First-principles data

At the PET-OMAD-S (machine-learned potential) level, Be2Ta (Fd-3m) (at 12 GPa) (remark: without LO-TO splitting) shows a top optical phonon of 672 cm⁻¹.